formula & space group & system & method & remark & result \\
\hline
Co2AlSi2 & P-3m1 & - & hybrid DFT (HSE06) & - & theoretical energy gap 0.0 eV \\
Nb3W2 & Fmmm & - & DFT (PBEsol) & - & theoretical energy gap 0.0 eV \\
Fe3Co2Ni & P2/m & - & DFT (r2SCAN) & doubtful: it relaxed to a cell whose proportions differ from the given one's by over 8% & magnetic moment per atom 2.2 μ_B/atom \\
HfZrSnS6 & P312 & - & TASK & - & conduction-band effective mass 0.54 m₀ \\
Si3GeS4Se4 & P1 & - & r2SCAN+D3(BJ) & - & mean bond length at the Ge site for 4-fold coordination 2.294 Å \\
N2S3O2 & C2/c & under 2 GPa pressure & r2SCAN+D3(BJ)-ATM & - & average volume per atom 15 Å³ per atom \\
SrAlPt2Ga4 & Amm2 & lattice fixed to that of SrMgPt2Ga4 & DFT (r2SCAN) & - & average nearest-neighbor distance 2.618 Å; avg. NN distance at the Al site (13 neighbors) 3.117 Å \\
Ti3W & Immm & - & DFT (r2SCAN) & - & room-temperature resistivity 62 μΩ-cm \\